DFT results

compound  space group  method  remark  top optical phonon [cm-1]
TiWCN  R3m  PET-OMAD-S (machine-learned potential)  without LO-TO splitting  720
GeSb2S4  I-4m2  DFT-LDA  without LO-TO splitting  225